[DFT-r2SCAN] orthorhombic SrRuO3, nickel dissolved at low concentration (remark: it replaces Ru): E_sol at the solubility limit = -0.11 eV, volume change of the host lattice = -1.1 Å³ per solute atom, impurity magnetic moment = 1.6 μ_B
[DFT-r2SCAN] L12 Mn3Ge [#221], tellurium dissolved at low concentration (remark: it replaces Ge): E_sol at the solubility limit = 1.57 eV, volume change of the host lattice = 11.5 Å³ per solute atom